When the reaction C4H7O2* + H2 → nPrCOOH + H* at a full inhibitor layer of butanoic acid (bound by nPrCOOH + OH* → C4H7O2* + H2O; 3.4 per nm²) on amorphous SiO2 with 4.1 OH/nm² (A = 1.45 nm², P = 10 Pa) is calculated with transition-state theory on HSE06-D3(BJ)//r2SCAN+rVV10 (remark: r2SCAN+rVV10 missed its lab check on layers' densities and losses; one patch of a glass that a learned potential made; the slab has a lower form), the Ea,des of the gaseous product at 250 °C (Arrhenius) is 0.73 eV and the log10 k_des (k_des in s⁻¹) for the gaseous product at 250 °C is 10.6.

We ran transition-state theory on optB88-vdW//r2SCAN+rVV10 on the reaction [C6H6N]* + HfCl4 → Cl* + [C6H6N]HfCl3 at a full inhibitor layer of aniline (bound by aniline + OH* → C6H6N* + H2O; 4.6 per nm²), less one molecule per cell, on hydroxylated monoclinic HfO2(-111) slab with a terminal OH density of 2.3 nm⁻² and a bridging OH density of 2.3 nm⁻² (A = 1.31 nm², P = 10 Pa) (remark: not checked against measurements; with estimated vibrations) and found that its Ea,des of the gaseous product at 250 °C (Arrhenius) is 0.96 eV and its log10 k_des (k_des in s⁻¹) for the gaseous product at 250 °C is 10.7.

We ran transition-state theory on r2SCAN+rVV10 on the reaction O-H* + HfCpCl3 → O-HfCl3* + CpH (HfCpCl3 = trichloro(cyclopentadienyl)hafnium) on disordered RuO2/Ru(0001) with 3.8 OH nm⁻², a stand-in for ruthenium's native oxide (A = 1.57 nm², P = 10 Pa) (remark: not checked against measurements; one patch of a glass that a learned potential made) and found that its Ea,des of the gaseous product at 250 °C (Arrhenius) is 0.80 eV, its log10 of the pre-exponential factor for product desorption in s⁻¹ at 250 °C is 16.8 and its log10 k_des (k_des in s⁻¹) for the gaseous product at 250 °C is 9.1.

When the reaction C4H7O2* → C3H7* + CO2 at a full inhibitor layer of butanoic acid (bound by nPrCOOH → C4H7O2* + ½ H2; 5.6 per nm²) on clean (100) surface of TiN (surface cell area 1.78 nm²) is calculated with transition-state theory on optB88-vdW//r2SCAN+rVV10 (remark: r2SCAN+rVV10 missed its lab check on layers' densities and losses; with estimated vibrations), the Ea,des of the gaseous product at 250 °C (Arrhenius) is 0.37 eV and the log10 k_des (k_des in s⁻¹) for the gaseous product at 250 °C is 12.5.

We ran transition-state theory on rev-vdW-DF2//r2SCAN+rVV10 on the reaction RuEt(CO)2* + H2 → RuH(CO)2* + C2H6 on wurtzite CoO(0001) with 5.7 bridging OH per nm² (a model of cobalt's native oxide), carrying the product of O-H* + RuCpEt(CO)2 → O-RuEt(CO)2* + CpH (A = 1.40 nm², P = 10 Pa) (remark: not checked against measurements; this method nearly closes the oxide's gap) and found that its Ea,des of the gaseous product at 250 °C (Arrhenius) is 0.12 eV and its log10 k_des (k_des in s⁻¹) for the gaseous product at 250 °C is 12.6.

We ran transition-state theory on HSE06-D3(BJ)//r2SCAN+rVV10 on the reaction N-H* + Ir(acac)3 → N-Ir(acac)2* + Hacac (Ir(acac)3 = tris(acetylacetonato)iridium) on amorphous Si3N4 with 4.3 NH2 and 4.3 NH per nm² (2.33 nm² cell, gas at 10 Pa) (remark: not checked against measurements; its edge-sharing tetrahedra may be unusually reactive; one patch of a glass that a learned potential made; the slab has a lower form) and found that its Ea,des of the gaseous product at 250 °C (Arrhenius) is 1.20 eV and its log10 k_des (k_des in s⁻¹) for the gaseous product at 250 °C is 8.5.

We ran transition-state theory on rev-vdW-DF2//r2SCAN+rVV10 on the reaction [C6H6N]H* + Hf(NMe2)4 → [C6H6N]Hf(NMe2)3* + HNMe2 (Hf(NMe2)4 = tetrakis(dimethylamido)hafnium) at a full inhibitor layer of aniline (bound by aniline → aniline*; 0.9 per nm²) on a-Al2O3 surface covered with fluorine at 7.2 atoms/nm² (A = 1.11 nm², P = 10 Pa) (remark: not checked against measurements; one patch of a glass that a learned potential made; the slab has a lower form; with estimated vibrations) and found that its Ea,des of the gaseous product at 250 °C (Arrhenius) is 0.82 eV and its log10 k_des (k_des in s⁻¹) for the gaseous product at 250 °C is 8.4.

We ran transition-state theory on optB88-vdW//r2SCAN+rVV10 on the reaction [C6H6N]* + HfCl4 → Cl* + [C6H6N]HfCl3 at a full inhibitor layer of aniline (bound by aniline → C6H6N* + ½ H2; 3.0 per nm²) on clean Rh(111) (A = 0.99 nm², P = 10 Pa) (remark: not checked against measurements; its electronic state is in doubt; r2SCAN+rVV10's magnetism here may be an artefact; the separated products may be too high; with estimated vibrations) and found that its Ea,des of the gaseous product at 250 °C (Arrhenius) is 1.69 eV and its log10 k_des (k_des in s⁻¹) for the gaseous product at 250 °C is 2.6.

We ran transition-state theory on rev-vdW-DF2//r2SCAN+rVV10 on the reaction C8H17S* → C8H16 + SH* at a full inhibitor layer of 1-octanethiol (bound by OctSH → C8H17S* + ½ H2; 5.9 per nm²) on clean Mo(110) (surface cell area 1.54 nm²) (remark: r2SCAN+rVV10 missed its lab check on layers' densities and losses; with estimated vibrations) and found that its Ea,des of the gaseous product at 250 °C (Arrhenius) is 0.60 eV and its log10 k_des (k_des in s⁻¹) for the gaseous product at 250 °C is 12.5.

When the reaction Ru(acac)2* + H2 → RuH(acac)* + Hacac on amorphous WO3 with 4.1 OH per nm² (a model of tungsten's native oxide), carrying the product of O-H* + Ru(acac)3 → O-Ru(acac)2* + Hacac (1.46 nm² cell, gas at 10 Pa) is calculated with transition-state theory on optB88-vdW//r2SCAN+rVV10 (remark: not checked against measurements; one patch of a glass that a learned potential made; the precursor's own reaction is doubtful; with estimated vibrations), the Ea,des of the gaseous product at 250 °C (Arrhenius) is 0.65 eV and the log10 k_des (k_des in s⁻¹) for the gaseous product at 250 °C is 12.2.

When the reaction [CHO2]* + Ru(tmm)(CO)3 → [CHO2]Ru(tmm)(CO)2* + CO (Ru(tmm)(CO)3 = tricarbonyl(trimethylenemethane)ruthenium) at a full inhibitor layer of HCOOH (bound by HCOOH → CHO2* + ½ H2; 6.7 per nm²) on clean Cu(111) (A = 1.48 nm², P = 10 Pa) is calculated with transition-state theory on optB88-vdW//r2SCAN+rVV10 (remark: not checked against measurements; with estimated vibrations), the Ea,des of the gaseous product at 250 °C (Arrhenius) is 0.27 eV and the log10 k_des (k_des in s⁻¹) for the gaseous product at 250 °C is 11.9.

We ran transition-state theory on r2SCAN+rVV10 on the reaction C5H14NSi* + H2 → SiMe3(NMe2) + H* at a full inhibitor layer of (dimethylamino)trimethylsilane (bound by SiMe3(NMe2) → SiC5H14N* + ½ H2; 2.0 per nm²) on clean W(110) (A = 1.48 nm², P = 10 Pa) (remark: this method missed its lab check on layers' densities and losses) and found that its Ea,des of the gaseous product at 250 °C (Arrhenius) is 1.01 eV, its log10 of the pre-exponential factor for product desorption in s⁻¹ at 250 °C is 18.9 and its log10 k_des (k_des in s⁻¹) for the gaseous product at 250 °C is 9.1.

When the reaction C3H9OSi* + H* → C3H10OSi at a full inhibitor layer of (dimethylamino)trimethylsilane (bound by SiMe3(NMe2) + H* → SiC3H9* + C2H7N; 2.8 per nm²) on hydroxylated (0001) surface of wurtzite ZnO with 5.6 bridging OH groups per nm² (surface cell area 1.44 nm²) is calculated with transition-state theory on HSE06-D3(BJ)//r2SCAN+rVV10 (remark: r2SCAN+rVV10 missed its lab check on layers' densities and losses; the polar slab has an unscreened field), the Ea,des of the gaseous product at 250 °C (Arrhenius) is 1.59 eV and the log10 k_des (k_des in s⁻¹) for the gaseous product at 250 °C is 2.9.

When the reaction C8H10N* + H2O → PhNMe2 + OH* at a full inhibitor layer of N,N-dimethylaniline (bound by PhNMe2 → C8H10N* + ½ H2; 1.9 per nm²) on clean Ru(0001) (A = 1.57 nm², P = 10 Pa) is calculated with transition-state theory on r2SCAN+rVV10 (remark: this method missed its lab check on layers' densities and losses), the Ea,des of the gaseous product at 250 °C (Arrhenius) is 2.13 eV, the log10 of the pre-exponential factor for product desorption in s⁻¹ at 250 °C is 20.8 and the log10 k_des (k_des in s⁻¹) for the gaseous product at 250 °C is 0.2.

When the reaction C2H3O2* → CH3* + CO2 at a full inhibitor layer of acetic acid (bound by AcOH → C2H3O2* + ½ H2; 5.2 per nm²) on bare cubic TaN(100), distorted (surface cell area 1.54 nm²) is calculated with transition-state theory on r2SCAN+rVV10 (remark: this method missed its lab check on layers' densities and losses; a structure isn't fully relaxed; the ideal slab's distortion is peculiar to this cell; with estimated vibrations), the Ea,des of the gaseous product at 250 °C (Arrhenius) is 0.69 eV, the log10 of the pre-exponential factor for product desorption in s⁻¹ at 250 °C is 15.9 and the log10 k_des (k_des in s⁻¹) for the gaseous product at 250 °C is 9.3.

When the reaction O-H* + MoCl5 → O-MoCl4* + HCl on OH- and H-passivated Si(100)-(2×1) with one of each on every dimer and the OH groups lined up on a single side of the row (A = 1.18 nm², P = 10 Pa) is calculated with transition-state theory on HSE06-D3(BJ)//r2SCAN+rVV10 (remark: not checked against measurements; a lower, reacted state exists; other bonds change too), the Ea,des of the gaseous product at 250 °C (Arrhenius) is 0.25 eV and the log10 k_des (k_des in s⁻¹) for the gaseous product at 250 °C is 12.3.

We ran transition-state theory on r2SCAN+rVV10 on the reaction Ru(tmm)(CO)3 → Ru(tmm)(CO)2* + CO (Ru(tmm)(CO)3 = tricarbonyl(trimethylenemethane)ruthenium) at a full inhibitor layer of aniline (bound by aniline + OH* → C6H6N* + H2O; 2.7 per nm²), less one molecule per cell, on amorphous MoO3 with 4.1 OH/nm² (model of the native oxide on Mo) (A = 1.46 nm², P = 10 Pa) (remark: not checked against measurements; a structure isn't fully relaxed; one patch of a glass that a learned potential made; with estimated vibrations) and found that its Ea,des of the gaseous product at 250 °C (Arrhenius) is 0.15 eV, its log10 of the pre-exponential factor for product desorption in s⁻¹ at 250 °C is 14.2 and its log10 k_des (k_des in s⁻¹) for the gaseous product at 250 °C is 12.7.